free-standing HfO2 slab (parent phase: monoclinic P21/c, orientation: (111), cation layers: 4), before adsorption; PBEsol on r2SCAN+rVV10 geometries (remark: not checked against measurements); surface energy σ (mean of both faces): 1.4 J m-2; E_rel (reference: bulk monoclinic P21/c): 532.8 meV per cation; absolute vacuum-level difference between the two surfaces: 0.00 eV